Simulation summary

| formula | case | theory | remark | mean energy of the lowest minority-spin Mo d level in the conduction band (above the valence band edge) [eV] | bottom of the lowest minority-spin Mo d level in the conduction band (above the valence band edge) [eV] | top of the lowest minority-spin Mo d level in the conduction band (above the valence band edge) [eV] | filling of the lowest minority-spin Mo d level in the conduction band [%] | share on Mo of the lowest minority-spin Mo d level in the conduction band [%] |
|---|---|---|---|---|---|---|---|---|
| Mo-substituted SnO2 (P42/mnm, 2.08% of the Sn sublattice, dopant concentration 5.7×10²⁰ cm⁻³) | neutral dopants in a periodic supercell, undoped r2SCAN lattice parameters, without SOC | r2SCAN | not checked against measurements; dopant states pin the Fermi level, so the carrier count is an estimate | 3.71 | 3.59 | 3.83 | 0.0 | 72 |